Calculated properties

Pt₃Mg in I4/mmm | r²SCAN | absorption of a small sphere in water (400 to 700 nm) 13 μm²/μm³ | absorption of a small sphere in water (700 to 1350 nm) 3.5 μm²/μm³
AuCaSb in P6₃mc | r²SCAN | nearest neighbours (Au–Sb) 2.72 Å | nearest neighbours (Ca–Au) 3.19 Å
ScAuO₂ in P6₃/mmc | r²SCAN | mean electron effective mass 0.70 electron masses
Al₂Ni₃Mn in P3̄m1 | r²SCAN | permittivity at 633 nm (ε1) -2.4 | permittivity at 633 nm (ε2) 17